Calculated properties

## β-Ga2O3 (C2/m) with V on 1.67% of the Ga sites (6.3×10²⁰ cm⁻³), periodic array of neutral dopants, site beside 6 O, at the undoped r2SCAN lattice, no spin-orbit coupling
TASK on r2SCAN geometries results
remark: not checked against measurements
theoretical mean energy of the second-lowest majority-spin V d level in the gap (above the valence band edge): 2.64 eV
theoretical bottom of the second-lowest majority-spin V d level in the gap (above the valence band edge): 2.64 eV
theoretical top of the second-lowest majority-spin V d level in the gap (above the valence band edge): 2.65 eV
filling of the second-lowest majority-spin V d level in the gap: 100 %
share on V of the second-lowest majority-spin V d level in the gap: 86 %